{"formula": "rhombohedral ZnInGaO4", "sg": "R3m", "case": "Al_i center, ordered structure, +3 charge state", "xc": "r²SCAN", "distance from Al to O (the 5th nearest O) [Å]": 2.11, "stretching force constant between Al and O (the 5th nearest O) [eV/Å²]": -1.3, "distance from Al to Zn (the nearest Zn) [Å]": 2.55, "stretching force constant between Al and Zn (the nearest Zn) [eV/Å²]": 5.2}